DFT results

When δ′-NbN (P63/mmc) is calculated with DFT-PBE, the density of states N(E) averaged over approximately EF ± 0.2 eV is 0.207 states/eV per atom.

We ran DFT-PBE on Al2RuMo5 (No. 115) (-1.6% biaxial strain in the (110) plane) (remark: doubtful) and found that its density of states N(E) averaged over approximately EF ± 0.2 eV is 0.577 states/eV per atom.

We ran DFT-PBE on a sheet of VHf2S6 and found that its density of states N(E) averaged over approximately EF ± 0.2 eV is 0.486 states/eV per atom, its spin polarization near EF is 98.52 % and its highest spin moment of any atom is 1.031 μB.

When NbTiO4 (No. 119) (+3.6% biaxial strain in the (001) plane) is calculated with DFT-PBEsol, the density of states N(E) averaged over approximately EF ± 0.2 eV is 0.604 states/eV per atom, the spin polarization near EF is 42.35 % and the highest spin moment of any atom is 0.278 μB.

We ran rev-vdW-DF2 on SnCuO2 (No. 99) (+1% biaxial strain in the (001) plane) and found that its density of states N(E) averaged over approximately EF ± 0.2 eV is 0.432 states/eV per atom, its average Fermi velocity is 3.199 10⁵ m/s, its strain energy is 2.383 meV per atom and its mean biaxial stress (tension positive) is 1.745 GPa.

We ran DFT (LDA) on GaTi2 (No. 194) and found that its density of states N(E) averaged over approximately EF ± 0.2 eV is 1.144 states/eV per atom.

When PbSi4C4Sn (No. 156) is calculated with DFT (LDA), the density of states N(E) averaged over approximately EF ± 0.2 eV is 0.175 states/eV per atom.

We ran DFT-r2SCAN on ruthenium tetraboride (No. 58) (at 6 GPa) and found that its density of states N(E) averaged over approximately EF ± 0.2 eV is 0.224 states/eV per atom.

We ran DFT-PBE on In2PSb (No. 160) (remark: doubtful) and found that its density of states N(E) averaged over approximately EF ± 0.2 eV is 0.042 states/eV per atom.

When TiAs (P63/mmc) (+1% biaxial strain in the (0001) plane) is calculated with DFT-PBEsol, the density of states N(E) averaged over approximately EF ± 0.2 eV is 0.473 states/eV per atom.

When Si5C4Ge (No. 160) (at 2.5 GPa) is calculated with DFT-r2SCAN (remark: doubtful: the cell's symmetry or starting geometry may have kept it from a lower structure), the density of states N(E) averaged over approximately EF ± 0.2 eV is 0.201 states/eV per atom.

When PtTe2 (P-3m1) (+3% uniaxial strain along [0001]) is calculated with DFT (LDA), the density of states N(E) averaged over approximately EF ± 0.2 eV is 0.429 states/eV per atom and the average Fermi velocity is 5.393 10⁵ m/s.

We ran DFT-PBEsol on LuS2 (No. 129) and found that its density of states N(E) averaged over approximately EF ± 0.2 eV is 0.139 states/eV per atom.

We ran rev-vdW-DF2 on Cd4SnS4Se (No. 160) and found that its density of states N(E) averaged over approximately EF ± 0.2 eV is 0.101 states/eV per atom.

We ran DFT-r2SCAN on Si4C3Ge (No. 8) and found that its density of states N(E) averaged over approximately EF ± 0.2 eV is 0.200 states/eV per atom.

When rock-salt hafnium mononitride (-2.4% biaxial strain in the (001) plane) is calculated with DFT-PBEsol, the density of states N(E) averaged over approximately EF ± 0.2 eV is 0.297 states/eV per atom and the average Fermi velocity is 10.96 10⁵ m/s.

We ran DFT-PBE on NbWSSe3 (P3m1) (-2% biaxial strain in the (0001) plane) and found that its density of states N(E) averaged over approximately EF ± 0.2 eV is 0.495 states/eV per atom.

When Ni5CoFe2 (No. 47) is calculated with DFT-PBE, the density of states N(E) averaged over approximately EF ± 0.2 eV is 0.651 states/eV per atom, the spin polarization near EF is -51.38 % and the highest spin moment of any atom is 2.845 μB.

We ran DFT-PBEsol on NiIr2 (No. 164) and found that its density of states N(E) averaged over approximately EF ± 0.2 eV is 1.303 states/eV per atom and its average Fermi velocity is 3.915 10⁵ m/s.

When a freestanding sheet of MoTaSeTe3 is calculated with DFT-PBEsol, the density of states N(E) averaged over approximately EF ± 0.2 eV is 0.817 states/eV per atom.

We ran AM05 on WHfS3Te (P3m1) (at 1.5 GPa) and found that its density of states N(E) averaged over approximately EF ± 0.2 eV is 0.389 states/eV per atom.

We ran RPBE on Al3NiN (Pm-3m) (on the lattice of Fe3NiN) and found that its density of states N(E) averaged over approximately EF ± 0.2 eV is 0.250 states/eV per atom and its highest spin moment of any atom is 0.000 μB.

We ran BLYP on Sn2LaBaO6 (No. 155) (at 3 GPa) and found that its density of states N(E) averaged over approximately EF ± 0.2 eV is 0.106 states/eV per atom.

When MoP (P-6m2) (-1.5% biaxial strain in the (0001) plane, other dimensions held) is calculated with DFT-r2SCAN, the density of states N(E) averaged over approximately EF ± 0.2 eV is 0.342 states/eV per atom, the average Fermi velocity is 6.846 10⁵ m/s, the strain energy is 10.47 meV per atom and the mean biaxial stress (tension positive) is -7.914 GPa.

We ran rev-vdW-DF2 on stannous oxide (No. 12) and found that its density of states N(E) averaged over approximately EF ± 0.2 eV is 0.160 states/eV per atom.

When CoFe (Cmmm) (+4.5% uniaxial strain along [100]) is calculated with DFT-PBEsol, the density of states N(E) averaged over approximately EF ± 0.2 eV is 0.944 states/eV per atom, the average Fermi velocity is 3.546 10⁵ m/s, the spin polarization near EF is -62.49 %, the highest spin moment of any atom is 2.580 μB, the strain energy is 8.588 meV per atom and the uniaxial stress σ (positive in tension) is 5.682 GPa. As measured, unstrained CoFe (Pm-3m) has an ordered moment of 2.8 μB (for Fe, ordered alloy, approximate, neutron diffraction and magnetization).

When Pb2GaVO6 (P4/mmm) is calculated with WC (remark: doubtful), the density of states N(E) averaged over approximately EF ± 0.2 eV is 0.049 states/eV per atom.

When AuSbSSe (No. 38) (at 0.5 GPa) is calculated with PW91, the density of states N(E) averaged over approximately EF ± 0.2 eV is 0.238 states/eV per atom and the average Fermi velocity is 8.074 10⁵ m/s.

We ran DFT-PBEsol on CoSc6Te2 (No. 189) (-1.5% uniaxial strain along [0001]) and found that its density of states N(E) averaged over approximately EF ± 0.2 eV is 1.237 states/eV per atom, its strain energy is 1.518 meV per atom and its uniaxial stress σ (positive in tension) is -1.553 GPa.

We ran DFT-r2SCAN on Ga2NP (No. 156) (-4.5% biaxial strain in the (0001) plane) and found that its density of states N(E) averaged over approximately EF ± 0.2 eV is 0.090 states/eV per atom.

When SnPdNi2 (No. 225) is calculated with DFT-PBEsol, the density of states N(E) averaged over approximately EF ± 0.2 eV is 0.586 states/eV per atom, the average Fermi velocity is 5.723 10⁵ m/s, the C11 is 178.6 GPa, the C12 is 187.1 GPa and the C44 is 100.7 GPa.

When In2O (Pn-3m) is calculated with LDA (VWN), the density of states N(E) averaged over approximately EF ± 0.2 eV is 0.516 states/eV per atom.